r2SCAN predicts that tetragonal ordered Zr₀.₈Ti₀.₂C (space group I4/mmm) has a formation energy of -1.0 eV/atom.
HSE06 gives rhombohedral Al1 Pt6 Zn8 (space group R3̄) (remark: doubtful: it includes the strain energy of another functional's geometry) a formation energy of -0.6 eV/atom.
HSE06 predicts that hexagonal Cr1 Mo2 N4 W1 (space group P6̄m2) (remark: doubtful: it includes the strain energy of another functional's geometry) has a formation energy of -0.2 eV/atom.
WC predicts that orthorhombic Ge1 Nb1 Ni1 (space group Pnma) (remark: doubtful: it includes the strain energy of another functional's geometry) has a formation energy of -0.5 eV/atom.
HSE06 gives cubic Mo1 Se2 (space group Pa3̄) a formation energy of -0.3 eV/atom. Experimentally, Mo1 Se2 (P63/mmc) has a formation enthalpy of -234.4 kJ/mol (298 K, fluorine combustion calorimetry).
PBEsol+D3(BJ) predicts that Sr2Cd2P3 (space group C2/m) (remark: doubtful: it includes the strain energy of another functional's geometry) has a formation energy of -0.8 eV/atom.
PBEsol predicts that triclinic B1 C3 Co2 Gd2 (space group P1) has a formation energy of -0.4 eV/atom.
r2SCAN predicts that Ti3Mo2Zn (space group P4/mmm) has a formation energy of -0.1 eV/atom.
MACE-MPA-0 (machine-learned potential) predicts that cubic Al2 Ge2 O7 (space group Fd3̄m) has a formation energy of -2.1 eV/atom.
r2SCAN gives monoclinic As1 S3 Se2 Zr4 (space group C2/m) a formation energy of -1.6 eV/atom.
r2SCAN+SOC predicts that monoclinic Cu1 Sc4 Te1 (space group P2₁/m) (remark: doubtful: it includes the strain energy of another functional's geometry) has a formation energy of -0.5 eV/atom.
SevenNet-0 (machine-learned potential) gives monoclinic Ba2 Cu2 Se5 Th1 (space group C2/m) a formation energy of -1.5 eV/atom.